HSE06 on r2SCAN geometries predicts that an O atom (bonded to 4 In; 3.11 Å from the defect) at interstitial H (charge -1; as a hydroxyl; nearest metals Ga at 2.4 Å, In at 2.5 Å, In at 2.6 Å, Ga at 2.9 Å and In at 3.1 Å) in a-InGaZnO (In:Ga:Zn = 3:1:1) (remark: such values missed their lab check; a learned potential made the glass; it may ionize in a larger cell; metals trap two of the electrons, and in HSE06 such forms are almost never as stable as charge +1; includes a lasting rearrangement of the glass; the sign means little, as η is near 1) has a quadrupole coupling C_Q of ¹⁷O of -2.53 MHz. DFT-r2SCAN predicts that an O atom (bonded to 1 In and 2 Ga; 3.44 Å from the defect) at interstitial H (charge -1; as a hydroxyl; nearest metals Ga at 2.4 Å, In at 2.7 Å, Ga at 3.0 Å, Ga at 3.3 Å and Ga at 3.4 Å) in a-InGaZnO (In:Ga:Zn = 1:4:1) (remark: such values missed their lab check; a learned potential made the glass; metals trap two of the electrons, and in HSE06 such forms are almost never as stable as charge +1; includes a lasting rearrangement of the glass) has a quadrupole coupling C_Q of ¹⁷O of 6.67 MHz and a field-gradient asymmetry η of 0.12. DFT-r2SCAN predicts that an O atom (bonded to 1 Ga and 2 Zn at 1.80 to 1.93 Å) in amorphous Ga-Zn oxide (Ga:Zn = 2:1) (defect-free, quenched sample 3) (remark: such values missed their lab check; a learned potential made the glass) has a quadrupole coupling C_Q of ¹⁷O of 5.53 MHz and a field-gradient asymmetry η of 0.48. DFT-r2SCAN predicts that an O atom (bonded to 2 In and 2 Zn at 2.06 to 2.20 Å) in amorphous In-Ga-Zn oxide (In:Ga:Zn = 2:1:2) (defect-free, quenched sample 5) (remark: such values missed their lab check; a learned potential made the glass) has a quadrupole coupling C_Q of ¹⁷O of 3.17 MHz and a field-gradient asymmetry η of 0.84. DFT-r2SCAN predicts that an O atom (bonded to 3 In and 1 Ga; to 2 In and 1 Ga without the defect; 2.82 Å from the defect) at an O vacancy holding one H (charge +1; as H on metal; the missing O was bonded to 2 In and 2 Ga; nearest metals In at 1.9 Å, Ga at 2.0 Å, In at 2.1 Å, Ga at 2.9 Å and Ga at 3.6 Å) in amorphous indium gallium oxide with an atomic In:Ga ratio of 2:1 (remark: such values missed their lab check; a learned potential made the glass; includes a lasting rearrangement of the glass) has a quadrupole coupling C_Q of ¹⁷O of -3.29 MHz and a field-gradient asymmetry η of 0.63. HSE06 on r2SCAN geometries gives an O atom (bonded to 3 Ga at 1.85 to 1.91 Å) in amorphous indium gallium oxide with an atomic In:Ga ratio of 1:5 (defect-free, quenched sample 4) (remark: such values missed their lab check; a learned potential made the glass) a quadrupole coupling C_Q of ¹⁷O of 5.48 MHz. HSE06 on r2SCAN geometries predicts that an O atom (neighbours Ga at 1.86 Å (which has 4 O), Ga at 2.04 Å (5 O), Zn at 2.14 Å (5 O), In at 2.41 Å (6 O); 2.33 Å from the defect) at an O vacancy (charge +2; the missing O was bonded to 2 Ga and 1 Zn; nearest metals Ga at 2.0 Å, Zn at 2.2 Å, Ga at 2.2 Å, Ga at 2.9 Å and Ga at 2.9 Å) in a-InGaZnO (In:Ga:Zn = 1:3:2) (remark: such values missed their lab check; a learned potential made the glass) has a quadrupole coupling C_Q of ¹⁷O of -2.52 MHz and a field-gradient asymmetry η of 0.48. HSE06 on r2SCAN geometries gives an O atom (bonded to 1 In, 1 Ga and 2 Zn; 3.71 Å from the defect) at interstitial H (charge -1; as H on metal; nearest metals Zn at 1.7 Å, Zn at 1.9 Å, In at 2.3 Å, Ga at 2.4 Å and Zn at 3.1 Å) in a-InGaZnO (In:Ga:Zn = 5:1:3) (remark: such values missed their lab check; a learned potential made the glass; usually not the lowest form at this charge) a quadrupole coupling C_Q of ¹⁷O of 2.15 MHz. DFT-r2SCAN predicts that an O atom (bonded to 2 In and 1 Ga; to 3 In and 1 Ga without the defect; 2.89 Å from the defect) at interstitial H (charge +1; as a hydroxyl; nearest metals Ga at 2.4 Å, In at 2.5 Å, In at 2.8 Å, In at 2.9 Å and In at 3.0 Å) in amorphous In-Ga-Zn oxide (In:Ga:Zn = 3:2:1) (remark: such values missed their lab check; a learned potential made the glass) has a quadrupole coupling C_Q of ¹⁷O of 4.54 MHz and a field-gradient asymmetry η of 0.57. DFT-r2SCAN predicts that an O atom (bonded to 2 In and 2 Zn at 2.00 to 2.19 Å) in a-InGaZnO (In:Ga:Zn = 2:1:3) (defect-free, quenched sample 7) (remark: such values missed their lab check; a learned potential made the glass) has a quadrupole coupling C_Q of ¹⁷O of -3.07 MHz and a field-gradient asymmetry η of 0.85. DFT-r2SCAN predicts that an O atom (bonded to 1 In and 2 Ga; to 2 In and 2 Ga without the defect; 3.49 Å from the defect) at an O vacancy (charge +2; the missing O was bonded to 1 In and 2 Ga; nearest metals Ga at 1.8 Å, In at 1.9 Å, Ga at 2.9 Å, Ga at 3.2 Å and In at 3.7 Å) in amorphous indium gallium oxide with an atomic In:Ga ratio of 1:1 (remark: such values missed their lab check; a learned potential made the glass) has a quadrupole coupling C_Q of ¹⁷O of 5.83 MHz and a field-gradient asymmetry η of 0.76. LAK on r2SCAN geometries predicts that an O atom (bonded to 1 In and 2 Ga; 2.88 Å from the defect) at an O vacancy holding one H (charge +1; as H on metal; the missing O was bonded to 1 In and 2 Ga; nearest metals Ga at 1.8 Å, In at 2.3 Å, Zn at 2.8 Å, Zn at 2.8 Å and Zn at 3.1 Å) in a-InGaZnO (In:Ga:Zn = 1:2:1) (remark: such values missed their lab check; a learned potential made the glass) has a quadrupole coupling C_Q of ¹⁷O of 5.66 MHz. HSE06 on r2SCAN geometries predicts that an O atom (bonded to 2 In and 1 Zn; 3.69 Å from the defect) at an O vacancy (charge 0; the missing O was bonded to 3 In; nearest metals In at 1.6 Å, In at 2.0 Å, In at 2.1 Å, Zn at 3.6 Å and Zn at 3.6 Å) in amorphous indium zinc oxide with an atomic In:Zn ratio of 2:1 (remark: such values missed their lab check; a learned potential made the glass) has a quadrupole coupling C_Q of ¹⁷O of 3.30 MHz. HSE06 on r2SCAN geometries gives an O atom (bonded to 3 Ga; 3.43 Å from the defect) at an O vacancy (charge 0; the missing O was bonded to 3 Ga; nearest metals Ga at 1.4 Å, Ga at 1.5 Å, Ga at 2.8 Å, Ga at 3.2 Å and Ga at 3.3 Å) in Ga₂O₃ with an amorphous structure (remark: such values missed their lab check; a learned potential made the glass) a quadrupole coupling C_Q of ¹⁷O of 5.63 MHz. HSE06 on r2SCAN geometries predicts that an O atom (bonded to 2 In and 2 Zn; 2.60 Å from the defect) at interstitial H (charge -1; as H on metal; nearest metals Zn at 1.7 Å, In at 2.0 Å, Zn at 2.5 Å, Zn at 3.2 Å and In at 3.3 Å) in amorphous indium zinc oxide with an atomic In:Zn ratio of 5:1 (remark: such values missed their lab check; a learned potential made the glass; usually not the lowest form at this charge) has a quadrupole coupling C_Q of ¹⁷O of -1.46 MHz. HSE06 on r2SCAN geometries predicts that an O atom (bonded to 4 In; 3.32 Å from the defect) at two interstitial H from a split H2 (charge 0; as one H on metal and a hydroxyl; the metals nearest to either H are In at 1.9 Å, In at 2.1 Å, In at 2.6 Å, In at 2.6 Å and In at 3.1 Å) in In₂O₃ with an amorphous structure (remark: such values missed their lab check; a learned potential made the glass; includes a lasting rearrangement of the glass; the sign means little, as η is near 1) has a quadrupole coupling C_Q of ¹⁷O of 1.87 MHz. DFT-r2SCAN gives an O atom (bonded to 3 In and 1 Zn; 3.96 Å from the defect) at an O vacancy (charge +2; the missing O was bonded to 4 In; nearest metals In at 1.7 Å, In at 2.5 Å, In at 2.7 Å, In at 2.7 Å and Zn at 3.5 Å) in amorphous indium zinc oxide with an atomic In:Zn ratio of 1:1 (remark: such values missed their lab check; a learned potential made the glass; the structure isn't a minimum in HSE06) a quadrupole coupling C_Q of ¹⁷O of -2.81 MHz and a field-gradient asymmetry η of 0.70. HSE06 on r2SCAN geometries predicts that an O atom (bonded to 1 In and 3 Zn; 2.83 Å from the defect) at interstitial H (charge -1; as H on metal; nearest metals Zn at 1.7 Å, Zn at 1.8 Å, Zn at 2.4 Å, Zn at 3.0 Å and Zn at 3.3 Å) in amorphous indium zinc oxide with an atomic In:Zn ratio of 1:3 (remark: such values missed their lab check; a learned potential made the glass; it may ionize in a larger cell; usually not the lowest form at this charge) has a quadrupole coupling C_Q of ¹⁷O of -1.75 MHz. LAK on r2SCAN geometries predicts that an O atom (bonded to 4 In; 2.61 Å from the defect) at two interstitial H from a split H2 (charge 0; as one H on metal and a hydroxyl; the metals nearest to either H are In at 1.9 Å, In at 2.4 Å, Ga at 2.4 Å, In at 2.5 Å and In at 2.9 Å) in amorphous indium gallium oxide with an atomic In:Ga ratio of 3:1 (remark: such values missed their lab check; a learned potential made the glass) has a quadrupole coupling C_Q of ¹⁷O of -1.69 MHz. LAK on r2SCAN geometries gives an O atom (bonded to 3 Ga; 3.44 Å from the defect) at an O vacancy (charge +2; the missing O was bonded to 3 Ga and 1 Zn; nearest metals Ga at 1.9 Å, Ga at 2.3 Å, Zn at 2.5 Å, Ga at 2.8 Å and Ga at 3.0 Å) in amorphous Ga-Zn oxide (Ga:Zn = 5:1) (remark: such values missed their lab check; a learned potential made the glass; includes a lasting rearrangement of the glass) a quadrupole coupling C_Q of ¹⁷O of 6.04 MHz. DFT-r2SCAN gives an O atom (bonded to 3 Ga and 1 Zn; 2.93 Å from the defect) at an O vacancy holding one H (charge +1; as H on metal; the missing O was bonded to 2 Ga and 1 Zn; nearest metals Ga at 1.8 Å, Ga at 2.7 Å, Zn at 3.0 Å, Zn at 3.5 Å and Ga at 3.6 Å) in amorphous gallium zinc oxide with an atomic Ga:Zn ratio of 1:1 (remark: such values missed their lab check; a learned potential made the glass) a quadrupole coupling C_Q of ¹⁷O of 3.27 MHz and a field-gradient asymmetry η of 0.78. DFT-r2SCAN gives an O atom (bonded to 2 Ga and 1 Zn; 2.90 Å from the defect) at an O vacancy (charge +2; the missing O was bonded to 1 Ga and 2 Zn; nearest metals Zn at 2.2 Å, Ga at 2.7 Å, Zn at 2.8 Å, Zn at 3.0 Å and Ga at 3.5 Å) in amorphous phase of InGaZnO₄ (3 K/ps quench) (remark: such values missed their lab check; a learned potential made the glass; includes a lasting rearrangement of the glass) a quadrupole coupling C_Q of ¹⁷O of 4.90 MHz and a field-gradient asymmetry η of 0.55. DFT-r2SCAN gives an O atom (bonded to 1 Ga and 2 Zn; 3.13 Å from the defect) at interstitial H (charge -1; as H on metal; nearest metals Zn at 1.7 Å, Ga at 1.7 Å, Ga at 2.7 Å, Zn at 2.8 Å and Zn at 3.1 Å) in amorphous gallium zinc oxide with an atomic Ga:Zn ratio of 1:2 (remark: such values missed their lab check; a learned potential made the glass; usually not the lowest form at this charge) a quadrupole coupling C_Q of ¹⁷O of 5.42 MHz and a field-gradient asymmetry η of 0.26. HSE06 on r2SCAN geometries predicts that an O atom (bonded to 2 Ga and 1 Zn; 3.21 Å from the defect) at an O vacancy with one H 3.7 Å away (charge -1; as H on metal; the missing O was bonded to 1 Ga and 3 Zn; the metals nearest to the vacant site are Ga at 1.3 Å, Ga at 1.7 Å, Zn at 2.3 Å, Zn at 3.3 Å and Zn at 3.4 Å) in a-InGaZnO (In:Ga:Zn = 1:3:6) (remark: such values missed their lab check; a learned potential made the glass; metals trap two of the electrons, and in HSE06 such forms are almost never as stable as charge +1) has a quadrupole coupling C_Q of ¹⁷O of 4.56 MHz.